With PBE0@PBE, we obtain for ordered Cd0.5Zn0.5Te in R3m, No. 160 a theoretical minimum vertical band gap of 2.254 eV.
With PBEsol, we obtain for HfCoNi2Si4 in Pm, No. 6 (P = 10 GPa) a lattice constant a of 5.013 Å, a b-axis length of 3.565 Å, a unit-cell parameter c of 5.555 Å, a volumetric mass density of 7.970 g/cm^3, an average distance from each atom to its closest neighbor of 2.278 Å and a shortest bond length from Si to its first coordination sphere of 2.157 Å.